{"compound": "Y3CuGeS7", "space_group": "P63", "system": "Cl substituting for S (site 2 of 3), 1 in 28", "method": "r2SCAN+D3(BJ)-ATM", "net spin moment of the cell [μB]": 1, "largest spin moment on one atom [μB]": 0.232}
{"compound": "FeIn₇Pt₄", "space_group": "Fd3̄m", "system": "far pair", "method": "TM", "density of states within about 0.4 eV of the Fermi level [states/eV per atom]": 0.473, "net spin moment of the cell [μB]": 6.08, "largest spin moment on one atom [μB]": 3.123}
{"compound": "Zn₈S₇Se", "space_group": "P4̄m2", "method": "HSE06", "calculated widest gap near the Fermi level [eV]": 3.131, "calculated gap between filled and empty levels [eV]": 3.131}
{"compound": "Mo₂ZrSe₄Te₂", "space_group": "Cm", "method": "rVV10", "calculated band gap [eV]": 0.00}